ordered Hf0.25Zr0.75O2 (Pmmm, orthorhombic), external pressure of 9 GPa by DFT-PBE (remark: doubtful) => harmonic mean of the directional hole effective masses 0.705 mₑ
Ba1 Ca1 O6 Zr2 (I-42m, tetragonal) by DFT-PBEsol => harmonic mean of the directional hole effective masses 1.311 mₑ
Mo1 S3 Se1 W1, 2D form, uniaxially strained in-plane by +1.6%, normal to a shortest lattice vector, remaining dimensions unchanged by GLLB-SC => harmonic mean of the directional hole effective masses 2.103 mₑ
ordered In0.5Ga0.5Se (R3m, rhombohedral) by r2SCAN+D3(BJ)-ATM => harmonic mean of the directional hole effective masses 0.263 mₑ
Pb1 Se1 Te1 Zn1 (P3m1, trigonal) by DFT-PBE => harmonic mean of the directional hole effective masses 0.493 mₑ
Nb1 O5 V1 (Cm, monoclinic), under biaxial strain of -3.6% in the (001) plane, other dimensions fixed by DFT-PBEsol (remark: doubtful) => harmonic mean of the directional hole effective masses 1.956 mₑ
O5 Ta2 (Pmm2, orthorhombic), (001)-plane biaxial strain: +1.2% by DFT-PBEsol => harmonic mean of the directional hole effective masses 1.827 mₑ, E_strain 3.983 meV/atom, half-trace of the in-plane stress tensor (compression negative) 4.614 GPa
cubic PbTiO3, external pressure of 4 GPa by GLLB-SC => harmonic mean of the directional hole effective masses 0.523 mₑ
ordered Ge0.125Si0.875C (Pm, monoclinic) by GFN1-xTB (tight binding) => harmonic mean of the directional hole effective masses 1.033 mₑ
As1 O7 Sb1 Si1 (P63, hexagonal) by DFT-PBE => harmonic mean of the directional hole effective masses 3.039 mₑ
ordered Ge0.25Si0.75O2 (P2/m, monoclinic) by DFT-PBEsol => harmonic mean of the directional hole effective masses 1.236 mₑ
La2 Ni1 O4 (Fmmm, orthorhombic), applied [110]–[001] shear of +3% by DFT-PBE (remark: doubtful) => harmonic mean of the directional hole effective masses 0.529 mₑ
ordered AgCl0.5I0.5 (P4mm, tetragonal) by r2SCAN+D4 => harmonic mean of the directional hole effective masses 0.753 mₑ
Al1 Li1 Te2 (R-3m, rhombohedral) by mBJ => harmonic mean of the directional hole effective masses 0.386 mₑ
Al2 S1 Se3 Tl2 (P3m1, trigonal), [1-100] axis strained uniaxially by -2.4% by DFT-PBE => harmonic mean of the directional hole effective masses 0.376 mₑ
α-Fe2O3 (R-3c) by DFT (r2SCAN) (remark: doubtful: the run may have ended in a false, metastable or unconverged electronic or spin state) => harmonic mean of the directional hole effective masses 1.555 mₑ, highest spin magnetic moment among all atomic sites 4.000 Bohr magnetons; vs observed: ordered moment = 4.9 μB (α, for Fe)
Na2 S2 Zn1 (Ibam, orthorhombic) by DFT (r2SCAN) => harmonic mean of the directional hole effective masses 0.794 mₑ
Mo1 Se4 Te4 W3 (Pmm2, orthorhombic) by PBE+D3(BJ) => harmonic mean of the directional hole effective masses 1.198 mₑ
Ce1 O3 Sr1 (P3m1, trigonal) by SCAN => harmonic mean of the directional hole effective masses 3.154 mₑ
C-type Lu2Si2O7, (001)-plane biaxial strain: +2% by DFT-PBE (remark: doubtful) => harmonic mean of the directional hole effective masses 2.071 mₑ, E_strain 6.532 meV/atom
Ba2 O6 Sn1 Ti1 (P4/mmm, tetragonal), external pressure of 9 GPa by DFT-PBE (remark: doubtful) => harmonic mean of the directional hole effective masses 1.371 mₑ
Hf1 Ni2 Sn2 Zr1 (R3m, rhombohedral), [0001] axis strained uniaxially by +2% by SCAN => harmonic mean of the directional hole effective masses 0.515 mₑ, E_strain 4.434 meV/atom, σ (uniaxial, tension positive) 3.837 GPa
B2 N6 Sc3 Y1 (Cm, monoclinic) by DFT-PBEsol => harmonic mean of the directional hole effective masses 1.500 mₑ
Al3 N6 Sc2 Y1 (C2/m, monoclinic), (001)-plane biaxial strain: -1% by DFT-PBEsol => harmonic mean of the directional hole effective masses 0.453 mₑ, E_strain 3.393 meV/atom, half-trace of the in-plane stress tensor (compression negative) -5.100 GPa